ZnTe doped to 10^16.9 atoms/cm³ with antimony and to 10^17 atoms/cm³ with chlorine (grown at 400 °C, anion share 0.3) / VASP (PBEsol with hybrid band edges) (remark: in holes, at the solubility limit) / log10 of the doping limit in cm⁻³ 14.46
SnSe grown at 400 °C (anion share 1) with Na at a doping level of 10^19 cm⁻³ / VASP (PBEsol with hybrid band edges) (remark: in holes, at the solubility limit) / log10 of the doping limit in cm⁻³ 19.78
ZnTe doped to 10^18.3 cm⁻³ with nitrogen, grown at 1000 °C in 10^−1 bar of hydrogen with the anion chemical potential a fraction 0.45 of the way from the anion-poor to the anion-rich limit, and subsequently annealed at 500 °C / VASP (PBEsol) (remark: in holes, at the solubility limit) / log10 of the doping limit in cm⁻³ 18.81
GaAs grown at 800 °C (anion share 0.5) with Sn at a doping level of 10^17 cm⁻³ / our DFT code (r2SCAN) (remark: in holes, at the solubility limit) / log10 of the doping limit in cm⁻³ 4.352
ZnTe with 10% CdTe, doped with 10^17.5 cm⁻³ As, grown at 500 °C with anion share 0.4 / our DFT code (r2SCAN) (remark: in holes, at the solubility limit) / log10 of the doping limit in cm⁻³ 19.43
MoS2 grown at 680 °C (anion share 0.75) with P at a doping level of 10^17.85 cm⁻³ / VASP (PBEsol) (remark: in holes, at the solubility limit) / log10 of the doping limit in cm⁻³ 17.03
GaAs with an AlAs content of 35% and beryllium doping of 10^19.83 cm⁻³, for a growth temperature of 875 °C and an anion share of 0.6 / VASP (PBEsol with hybrid band edges) (remark: in holes, at the solubility limit) / log10 of the doping limit in cm⁻³ 19.55
GaSb, doped with 10^20.03 cm⁻³ Zn, grown at 675 °C with anion share 0.85 and 10^−3 bar of hydrogen, annealed at 400 °C / VASP (PBEsol with hybrid band edges) (remark: in holes, at the solubility limit) / log10 of the doping limit in cm⁻³ 20.42